DFT results

Q: What does r2SCAN with semicore states give for an O atom (bonded to 2 In and 1 Zn at 2.00 to 2.18 Å) in underdense amorphous InGaZnO$_4$ of density 5.24 g/cm³ (pristine, quenched model 2) (remark: such values missed their lab check; a learned potential made the glass)?
A: The quadrupole coupling C_Q of ¹⁷O is 5.67 MHz.